{"compound": "reaction Al(CH3CH(CH2)CH3)3(g) + 3 Cu(P(CH3)3)Cp(g) → Cu3Al(s) + 3 CpH(g) + 3 CH3C(CH2)CH3(g) + 3 P(CH3)3(g)", "method": "optB88-vdW//rev-vdW-DF2", "remark": "this method missed its lab check, putting depositions too far uphill", "electronic reaction energy [eV]": 0.35, "reaction free energy with each gas at 1 bar (200 °C) [eV]": -3.44, "reaction free energy with each gas at 1 bar (300 °C) [eV]": -4.14, "reaction free energy with each gas at 1 bar (400 °C) [eV]": -4.84}
{"compound": "inward diffusion of N into Si-terminated hexagonal MoSi2(10-11)", "system": "N coverage 5.6 nm⁻² (4 per cell), least strongly bound atom, lowest-energy adsorption site → lowest-energy subsurface site (depth ≤ 2.15 Å), others stay on the surface", "method": "rev-vdW-DF2 + harmonic transition-state theory", "remark": "not checked against measurements; the layer reconstructs the surface, and other reconstructions may be lower; metastable, as a structure with another adatom moved lies lower; a whole plane shifted sideways, so it may depend on the slab's size; a lower route may have been missed; the saddle leads to a state with another adatom moved", "log10 of the rate constant in s⁻¹ (200 °C)": -2.5, "log10 of the rate constant in s⁻¹ (300 °C)": 0.2, "log10 of the rate constant in s⁻¹ (400 °C)": 2.1}
{"compound": "Mg-Ge codoped zincblende AlN with 4.17% and 4.17% of the cations replaced, respectively", "system": "fully relaxed, single Al44Mg2Ge2N48 SQS", "method": "r2SCAN+rVV10", "mean Bader charge of Al [e]": 2.49, "mean Bader charge of Ge [e]": 2.04, "mean Bader charge of Mg [e]": 1.69, "mean Bader charge of N [e]": -2.44}
{"compound": "HfZrO4", "space_group": "Pc", "system": "La on Zr's site next to W on Hf's site, polar orthorhombic phase, Hf and Zr in alternate (001) planes, charge -2, spin 3/2, about C1 symmetry, nucleus: O with 1 Hf at 2.05 Å, 1 W at 2.11 Å, 1 Zr at 2.18 Å and 1 La at 2.83 Å, 2.11 Å from the atom with the most spin", "method": "HSE06", "isotropic ¹⁷O hyperfine coupling a [MHz]": -0.99, "axial ¹⁷O hyperfine coupling b (A∥ = a + 2b) [MHz]": 2.00, "net spin on the atom (in its Voronoi cell) [electrons]": 0.111, "net p spin on the atom (in its PAW sphere) [electrons]": 0.027}
{"compound": "InAl3As4", "space_group": "P-43m, #215", "system": "Ca dopant on an Al site, atomically ordered alloy", "method": "HSE06", "remark": "not converged with the cell's size; not checked against measurements", "transition level above valence band (0/-1) [eV]": 0.22, "transition level below conduction band (0/-1) [eV]": 1.93}
{"compound": "gas-phase dissociation ZrH(vinyl)3 → Zr(vinyl)3 + H", "method": "r2SCAN-D4//ωB97X-D3(BJ)", "remark": "not checked against measurements", "bond dissociation energy at 0 K [eV]": 2.89}
{"compound": "SiH4* → SiH3* + H* on Ru/Si-terminated RuSi(110) (CsCl-type) with 13.4 O per nm² already adsorbed", "system": "lateral cell area: 0.97 nm²", "method": "harmonic transition-state theory on rev-vdW-DF2", "remark": "this method missed its lab check on clean surfaces' barriers; the layer has a lower arrangement that the search missed; the surface itself rearranges; counts from the reactant's rearranged layer; the top may be too high, as its layer is in a higher form than the reactant's; may include a further rebuilding of the surface; DFT didn't follow the whole path; an earlier saddle may be higher", "log10 of the reaction probability per collision from the gas (300 °C, if the layer doesn't block it)": -6.5}
{"compound": "α-cristobalite SiO2(101) with 4.9 single silanols per nm²", "system": "reaction O-Cr(acac)2* + H2O → O-Cr(OH)(acac)* + Hacac (co-reactant's ligand exchange; following O-H* + Cr(acac)3 → O-Cr(acac)2* + Hacac; the grafted Cr is bonded to one O and one OH of the surface), 1.63 nm² cell", "method": "rev-vdW-DF2//r2SCAN+rVV10", "remark": "r2SCAN+rVV10 missed its lab check on barriers; a lower path may exist; the saddle may be that of another motion", "activation barrier (from the adsorbed state) [eV]": 1.11, "transition-state energy (relative to the separated reactants) [eV]": 0.30, "reverse barrier (from the adsorbed products) [eV]": 0.07}
{"compound": "MoOBr adsorbate on Si-terminated Mo3Si(110) bearing 11.8 O atoms nm⁻²", "system": "lateral cell area: 1.35 nm²", "method": "optB88-vdW//rev-vdW-DF2", "remark": "the same calculation in rev-vdW-DF2 missed its lab check on clean surfaces; the surface itself rearranges; the layer rearranges into a higher form than its reference, and a lower one may exist; the layer has a lower arrangement that the search missed", "adsorption energy (negative if bound) [eV]": -4.66, "change in adsorption energy from the clean surface (positive if weaker) [eV]": 0.51}
{"compound": "pristine AlN(10-10) surface", "system": "reaction Ti(NMe2)4 → Ti(NMe2)3* + NMe2* (dissociative adsorption), lateral cell area of 0.93 nm²", "method": "ωB97M-V//r2SCAN+rVV10", "remark": "not checked against measurements", "adsorption energy before reaction (negative if bound) [eV]": -5.00, "reaction energy (from the separated reactants to the product) [eV]": -5.08}
{"compound": "adsorbed CH3F on the Al/Cu-terminated (001) facet of the η2 phase of CuAl (lattice parameters a > c > b)", "method": "detailed balance with unit sticking on optB88-vdW//rev-vdW-DF2", "remark": "the same calculation in rev-vdW-DF2 missed its lab check on binding energies", "log10 of the desorption rate constant in s⁻¹ (200 °C)": 11.0, "log10 of the desorption rate constant in s⁻¹ (300 °C)": 11.6, "log10 of the desorption rate constant in s⁻¹ (400 °C)": 12.0}
{"compound": "amorphous InGaZnO4 with a low mass density of 5.53 g cm⁻³", "system": "Zn atom (bonded to 4 O; 3.47 Å from the defect) at an O vacancy with one H 4.3 Å away (charge +1; as H on metal; the missing O was bonded to 3 Ga and 1 Zn; the metals nearest to the vacant site are Ga at 2.1 Å, Zn at 2.2 Å, Ga at 2.4 Å, Ga at 2.5 Å and Ga at 3.1 Å)", "method": "r²SCAN", "remark": "such values missed their lab check; a learned potential made the glass; the structure isn't a minimum in HSE06; the sign means little, as η is near 1", "quadrupole coupling C_Q of ⁶⁷Zn [MHz]": -18.6, "field-gradient asymmetry η": 0.94}
{"compound": "amorphous Pd80Si20 with one Pd atom replaced by Re", "system": "mean of the per-site values", "method": "RPBE on r2SCAN geometries", "remark": "not checked against measurements; a learned potential made the glass; some hops differ from the host atom's; only 1 site gave a value; sites were chosen for an easy hop of the host's atom", "binding energy to a neighbouring Pd vacancy (positive if they attract) [eV]": -0.30}
{"compound": "B diffusion along the coherent interface of Rh(111) with Ru(0001)", "system": "matched at 1:1 surface cells, rotated by 0°, Ru strained by -0.6% and -0.6%", "method": "RPBE", "remark": "the same calculation in r2SCAN missed its lab check; an idealized interface", "activation energy including any defect formation (along [-101]) [eV]": 1.95, "activation energy including any defect formation (along [1-21]) [eV]": 1.95, "activation energy in the easiest direction minus the bulk's [eV]": -0.09, "activation energy in the easiest direction minus the bulk's, plus the segregation energy [eV]": -0.18}
{"compound": "one sulfur atom introduced into the amorphous TaN structure", "system": "one model cell, saddle point controlling the easiest unbounded migration path, neighbouring N (1.61 Å) and Ta (2.33, 2.34, 2.80 Å), no ZPE", "method": "RPBE on rescaled r2SCAN geometries", "remark": "not checked against measurements; the glass itself settled at a site, which makes this unsure; the glass itself settled at a saddle, which makes this unsure; a most stable site has a host atom moved to another place, and a lower one may have been missed; one hop may have a higher saddle; for H in metallic glasses such barriers are mostly above the measured ones; a learned potential made the glass", "activation energy of diffusion [eV]": 5.01}
{"compound": "tetragonal germanium oxide", "system": "Al dopant on a Ge site neighboring a Ga dopant on a Ge site, charge -1, spin 1/2, about Cs symmetry, nucleus: Ga with 6 O at 1.89 to 2.05 Å, part of the defect, 2.05 Å from the atom with the most spin", "method": "DD-PBE0 on HSE06 geometries", "quadrupole coupling eQVzz/h of ⁶⁹Ga [MHz]": -13.8, "net spin on the atom (in its Voronoi cell) [electrons]": -0.005}
{"compound": "(2×1) Si0.5Ge0.5(100) with one chlorine atom chemisorbed on each atom of the surface dimers", "system": "etch step (*Si)2SiCl2 → the surface without it + SiCl2(g) (SiCl2 leaving; once the site has reacted with 1 HCl), at the Si that starts bonded to Cl at 2.06, Cl at 2.07, Si at 2.36 and Si at 2.38 Å, whose 2.36 Å bond breaks, whose 2.38 Å bond breaks, 1.22 nm² cell", "method": "rev-vdW-DF2//r2SCAN+rVV10", "remark": "not checked against measurements; includes the strain of a crowded layer; one random arrangement of the alloy; other bonds change too", "reaction energy (to the adsorbed products, before desorption) [eV]": 1.69}
{"compound": "NH2/NH-terminated β-Si3N4(0001) (6.0 and 6.0 nm⁻², respectively)", "system": "reaction N-H* + AlHMe2 → N-AlMe2* + H2 (first ligand exchange), lateral cell size 1.50 nm²", "method": "HSE06-D3(BJ)//r2SCAN+rVV10 with a CCSD(T) cluster correction", "remark": "not checked against measurements", "adsorption energy before reaction (negative if bound) [eV]": -1.67, "reaction energy (from the separated reactants to the separated products) [eV]": -1.19, "reaction energy (from the separated reactants to the adsorbed products, before desorption) [eV]": -1.26, "desorption energy of the gaseous product [eV]": 0.07}
{"compound": "HfO2/SiO2/Si(001) structure with nitridation of the SiO2 layer", "system": "Hf atom (bonded to 7 O at 2.04 to 2.37 Å; 5.3 Å into the amorphous HfO2 from the SiO2/HfO2 interface nearest the channel's lower face) in a stack", "method": "PBEsol ΔSCF on HSE06 geometries", "remark": "atoms' shifts narrowly missed their lab check; one small model of the interface; a final state kept from drawing electrons into an empty level; the frozen core made Hf's shifts 21% too large in test molecules", "core-level Hf 4f binding-energy shift (relative to the mean line inside the amorphous HfO2) [eV]": 0.27, "initial-state part of the Hf 4f shift (relative to the mean line inside the amorphous HfO2) [eV]": 0.31, "final-state (screening) part of the Hf 4f shift (relative to the mean line inside the amorphous HfO2) [eV]": -0.04}
{"compound": "amorphous ternary oxide containing gallium and zinc in a mole ratio of 2 to 1", "system": "O atom (neighbours Ga at 1.83 Å (which has 4 O), Ga at 1.87 Å (4 O), Zn at 1.97 Å (4 O); 2.84 Å from the defect) at an O vacancy holding one H (charge +1; as H on metal; the missing O was bonded to 3 Ga; nearest metals Ga at 1.8 Å, Ga at 1.9 Å, Ga at 2.9 Å, Ga at 3.5 Å and Zn at 3.5 Å)", "method": "HSE06 ΔSCF on r2SCAN geometries", "remark": "not checked against measurements; a learned potential made the glass; without the cell's charged background, about 0.2 eV higher per unit of positive charge", "core-level O 1s binding-energy shift (relative to its element's mean in the defect-free film) [eV]": 0.51}
{"compound": "formation of IrOCl3 and N2 from IrCl3 and N2O by gas-phase O-atom transfer", "method": "r2SCAN-D4//ωB97X-D3(BJ)", "remark": "the same calculation in ωB97M-V missed its lab check on activation energies; strong spin-orbit coupling is left out; a far lower saddle may exist", "activation enthalpy at 298 K (from separated reactants, singlet path) [kJ/mol]": 73.2}
{"compound": "Cu diffusion along the Σ7 (21-30)[0001] symmetric tilt grain boundary in hcp Ru", "method": "RPBE", "remark": "the same calculation in r2SCAN missed its lab check", "activation energy including any defect formation (along [0001]) [eV]": 2.09, "activation energy including any defect formation (along [4-510]) [eV]": 3.05}
{"compound": "alpha-aluminium oxide", "system": "Ir dopant on an Al site, charge -1, spin 1/2, about C1 symmetry, nucleus: Ir with 6 O at 2.04 to 2.27 Å, part of the defect and with the most spin", "method": "r2SCAN on HSE06 geometries", "net spin on the atom (in its Voronoi cell) [electrons]": 0.714}
{"compound": "the aqueous cleavage of the Si-O bond of Si(OSiH3)3-OH (a cluster model of SiO2) by water (helped by H2PO4⁻)", "system": "3 further explicit waters, etchant at 1 mol/L, associative path", "method": "ωB97M-V/C-PCM//B3LYP-D4", "remark": "this method missed its lab check; the change with temperature is unreliable", "log10 of the Eyring rate per bond in s⁻¹ (80 °C, 1 mol/L of etchant)": 3.3, "log10 of the Eyring rate per bond in s⁻¹ (160 °C, 1 mol/L of etchant)": 3.0}